Simulation summary

cesium magnesium ferrocyanide (Fm-3m, #225)
functional: r²SCAN
maximum phonon wavenumber: 2199 cm⁻¹
DOS-weighted average phonon frequency ω_av: 530 cm⁻¹
T_D derived from the average phonon frequency: 1016 K
maximum phonon gap: 1488 cm⁻¹
zero-point energy: 98.5 meV per atom
heat capacity per unit mass at constant volume and 298 K: 0.563 J/g·K

SrNiGe2 (Cmcm, #63)
functional: r²SCAN
maximum phonon wavenumber: 244 cm⁻¹
DOS-weighted average phonon frequency ω_av: 146 cm⁻¹
T_D derived from the average phonon frequency: 281 K
maximum phonon gap: 0 cm⁻¹
zero-point energy: 27.2 meV per atom
heat capacity per unit mass at constant volume and 298 K: 0.327 J/g·K

CaMg2Sb2 (P-3m1, #164)
functional: r²SCAN+rVV10
maximum phonon wavenumber: 293 cm⁻¹
maximum ω_LO(Γ): 265 cm⁻¹
DOS-weighted average phonon frequency ω_av: 159 cm⁻¹
T_D derived from the average phonon frequency: 306 K
maximum phonon gap: 7 cm⁻¹
zero-point energy: 29.6 meV per atom

ordered CuSiAs1.5P0.5 (C2, #5)
functional: r²SCAN
maximum phonon wavenumber: 443 cm⁻¹
DOS-weighted average phonon frequency ω_av: 219 cm⁻¹
T_D derived from the average phonon frequency: 420 K
maximum phonon gap: 37 cm⁻¹
zero-point energy: 40.7 meV per atom
heat capacity per unit mass at constant volume and 298 K: 0.407 J/g·K

AgCrZrS4 (P2/m, #10)
functional: r²SCAN
maximum phonon wavenumber: 374 cm⁻¹
maximum ω_LO(Γ): 361 cm⁻¹
DOS-weighted average phonon frequency ω_av: 201 cm⁻¹
T_D derived from the average phonon frequency: 386 K
maximum phonon gap: 0 cm⁻¹
zero-point energy: 37.5 meV per atom

Sr3Ge2P4 (P2_1/c, #14)
functional: r²SCAN+rVV10
maximum phonon wavenumber: 377 cm⁻¹
maximum ω_LO(Γ): 377 cm⁻¹
DOS-weighted average phonon frequency ω_av: 188 cm⁻¹
T_D derived from the average phonon frequency: 361 K
maximum phonon gap: 21 cm⁻¹
zero-point energy: 35.0 meV per atom

Ca5Si2N6 (C2/m)
functional: r²SCAN
maximum phonon wavenumber: 907 cm⁻¹
maximum ω_LO(Γ): 907 cm⁻¹
DOS-weighted average phonon frequency ω_av: 389 cm⁻¹
T_D derived from the average phonon frequency: 746 K
maximum phonon gap: 33 cm⁻¹
zero-point energy: 72.4 meV per atom

Zr2Co2In (P4/mbm, #127)
functional: r²SCAN
maximum phonon wavenumber: 263 cm⁻¹
DOS-weighted average phonon frequency ω_av: 156 cm⁻¹
T_D derived from the average phonon frequency: 299 K
maximum phonon gap: 38 cm⁻¹
zero-point energy: 29.0 meV per atom
heat capacity per unit mass at constant volume and 298 K: 0.286 J/g·K

CrTeS4 (P2/m, #10)
functional: r²SCAN+rVV10
remark: may be too low, without LO-TO splitting
maximum phonon wavenumber: 368 cm⁻¹

Ba4SbAsO (I4mm, #107)
functional: r²SCAN+rVV10
maximum phonon wavenumber: 368 cm⁻¹
maximum ω_LO(Γ): 288 cm⁻¹
DOS-weighted average phonon frequency ω_av: 111 cm⁻¹
T_D derived from the average phonon frequency: 214 K
maximum phonon gap: 65 cm⁻¹
zero-point energy: 20.7 meV per atom

LaBiO2Se (P2_1/m, #11)
functional: r²SCAN
maximum phonon wavenumber: 513 cm⁻¹
maximum ω_LO(Γ): 510 cm⁻¹
DOS-weighted average phonon frequency ω_av: 210 cm⁻¹
T_D derived from the average phonon frequency: 402 K
maximum phonon gap: 46 cm⁻¹
zero-point energy: 39.0 meV per atom

Mg5In2 (Ibam, #72)
functional: r²SCAN
maximum phonon wavenumber: 280 cm⁻¹
DOS-weighted average phonon frequency ω_av: 152 cm⁻¹
T_D derived from the average phonon frequency: 292 K
maximum phonon gap: 6 cm⁻¹
zero-point energy: 28.3 meV per atom
heat capacity per unit mass at constant volume and 298 K: 0.472 J/g·K

ZrS2 (P63mc)
functional: r²SCAN+rVV10
maximum phonon wavenumber: 352 cm⁻¹
DOS-weighted average phonon frequency ω_av: 219 cm⁻¹
T_D derived from the average phonon frequency: 420 K
maximum phonon gap: 0 cm⁻¹
zero-point energy: 40.7 meV per atom
heat capacity per unit mass at constant volume and 298 K: 0.434 J/g·K

Ca4MnF10 (R-3m, #166)
functional: r²SCAN+U
maximum phonon wavenumber: 469 cm⁻¹
maximum ω_LO(Γ): 468 cm⁻¹
DOS-weighted average phonon frequency ω_av: 255 cm⁻¹
T_D derived from the average phonon frequency: 489 K
maximum phonon gap: 0 cm⁻¹
zero-point energy: 47.4 meV per atom

In2Ga3As3S3 (Pmm2, #25)
functional: r²SCAN+rVV10
maximum phonon wavenumber: 390 cm⁻¹
maximum ω_LO(Γ): 390 cm⁻¹
DOS-weighted average phonon frequency ω_av: 187 cm⁻¹
T_D derived from the average phonon frequency: 359 K
maximum phonon gap: 6 cm⁻¹
zero-point energy: 34.8 meV per atom

Ca5VO6 (C2/m)
functional: r²SCAN+U
maximum phonon wavenumber: 553 cm⁻¹
maximum ω_LO(Γ): 552 cm⁻¹
DOS-weighted average phonon frequency ω_av: 304 cm⁻¹
T_D derived from the average phonon frequency: 584 K
maximum phonon gap: 0 cm⁻¹
zero-point energy: 56.6 meV per atom

antarcticite (CaCl2·6H2O)
functional: r²SCAN+rVV10
maximum phonon wavenumber: 3669 cm⁻¹
maximum ω_LO(Γ): 3669 cm⁻¹
DOS-weighted average phonon frequency ω_av: 1075 cm⁻¹
T_D derived from the average phonon frequency: 2063 K
maximum phonon gap: 1839 cm⁻¹
zero-point energy: 200.0 meV per atom

NiMoF6 (R-3, #148)
functional: r²SCAN+U
maximum phonon wavenumber: 669 cm⁻¹
maximum ω_LO(Γ): 667 cm⁻¹
DOS-weighted average phonon frequency ω_av: 287 cm⁻¹
T_D derived from the average phonon frequency: 550 K
maximum phonon gap: 0 cm⁻¹
zero-point energy: 53.3 meV per atom

Mg2AsN3 (Cmc21)
functional: r²SCAN
maximum phonon wavenumber: 915 cm⁻¹
maximum ω_LO(Γ): 915 cm⁻¹
DOS-weighted average phonon frequency ω_av: 441 cm⁻¹
T_D derived from the average phonon frequency: 846 K
maximum phonon gap: 47 cm⁻¹
zero-point energy: 82.0 meV per atom

Li4(OH)3Br (P2_1/m, #11)
functional: r²SCAN
maximum phonon wavenumber: 3783 cm⁻¹
maximum ω_LO(Γ): 3783 cm⁻¹
DOS-weighted average phonon frequency ω_av: 703 cm⁻¹
T_D derived from the average phonon frequency: 1349 K
maximum phonon gap: 2938 cm⁻¹
zero-point energy: 130.7 meV per atom

Sn3P2Se6 (P-3, #147)
functional: r²SCAN+rVV10
remark: has imaginary modes; may be too low, without LO-TO splitting
maximum phonon wavenumber: 368 cm⁻¹

RbCuO (I4/mmm, #139)
functional: r²SCAN
maximum phonon wavenumber: 635 cm⁻¹
maximum ω_LO(Γ): 635 cm⁻¹
DOS-weighted average phonon frequency ω_av: 219 cm⁻¹
T_D derived from the average phonon frequency: 421 K
maximum phonon gap: 228 cm⁻¹
zero-point energy: 40.8 meV per atom

ordered GaAs0.25P0.75 (P-43m, #215)
functional: r²SCAN
maximum phonon wavenumber: 384 cm⁻¹
maximum ω_LO(Γ): 384 cm⁻¹
DOS-weighted average phonon frequency ω_av: 233 cm⁻¹
T_D derived from the average phonon frequency: 447 K
maximum phonon gap: 55 cm⁻¹
zero-point energy: 43.3 meV per atom

Nd3Si2O8Cl (C2/c, #15)
functional: r²SCAN
maximum phonon wavenumber: 1039 cm⁻¹
maximum ω_LO(Γ): 1039 cm⁻¹
DOS-weighted average phonon frequency ω_av: 396 cm⁻¹
T_D derived from the average phonon frequency: 760 K
maximum phonon gap: 242 cm⁻¹
zero-point energy: 73.7 meV per atom

CsUCl4 (C2/c, #15)
functional: r²SCAN+U
maximum phonon wavenumber: 255 cm⁻¹
DOS-weighted average phonon frequency ω_av: 125 cm⁻¹
T_D derived from the average phonon frequency: 240 K
maximum phonon gap: 13 cm⁻¹
zero-point energy: 23.2 meV per atom
heat capacity per unit mass at constant volume and 298 K: 0.281 J/g·K

PtSn3S8 (R-3m)
functional: r²SCAN+rVV10
maximum phonon wavenumber: 346 cm⁻¹
maximum ω_LO(Γ): 343 cm⁻¹
DOS-weighted average phonon frequency ω_av: 225 cm⁻¹
T_D derived from the average phonon frequency: 431 K
maximum phonon gap: 16 cm⁻¹
zero-point energy: 41.8 meV per atom

NaAlSe2 (I4/mcm, #140)
functional: r²SCAN
maximum phonon wavenumber: 441 cm⁻¹
DOS-weighted average phonon frequency ω_av: 171 cm⁻¹
T_D derived from the average phonon frequency: 328 K
maximum phonon gap: 79 cm⁻¹
zero-point energy: 31.8 meV per atom
heat capacity per unit mass at constant volume and 298 K: 0.445 J/g·K

RuO(SO4) (C2/c, #15)
functional: r²SCAN
maximum phonon wavenumber: 1196 cm⁻¹
maximum ω_LO(Γ): 1193 cm⁻¹
DOS-weighted average phonon frequency ω_av: 501 cm⁻¹
T_D derived from the average phonon frequency: 962 K
maximum phonon gap: 160 cm⁻¹
zero-point energy: 93.2 meV per atom

Cd(OH)2 (P-3m1)
functional: r²SCAN+rVV10
maximum phonon wavenumber: 3777 cm⁻¹
maximum ω_LO(Γ): 3777 cm⁻¹
DOS-weighted average phonon frequency ω_av: 815 cm⁻¹
T_D derived from the average phonon frequency: 1563 K
maximum phonon gap: 2808 cm⁻¹
zero-point energy: 151.5 meV per atom

Sr3V2O3S4 (P6_3, #173)
functional: r²SCAN
remark: may be too low, without LO-TO splitting
maximum phonon wavenumber: 858 cm⁻¹

NdOsSi3 (I4mm)
functional: r²SCAN
maximum phonon wavenumber: 445 cm⁻¹
DOS-weighted average phonon frequency ω_av: 216 cm⁻¹
T_D derived from the average phonon frequency: 415 K
maximum phonon gap: 49 cm⁻¹
zero-point energy: 40.3 meV per atom
heat capacity per unit mass at constant volume and 298 K: 0.267 J/g·K

MnGe2Te4 (R-3m, #166)
functional: r²SCAN+rVV10
maximum phonon wavenumber: 216 cm⁻¹
DOS-weighted average phonon frequency ω_av: 115 cm⁻¹
T_D derived from the average phonon frequency: 221 K
maximum phonon gap: 29 cm⁻¹
zero-point energy: 21.4 meV per atom
heat capacity per unit mass at constant volume and 298 K: 0.238 J/g·K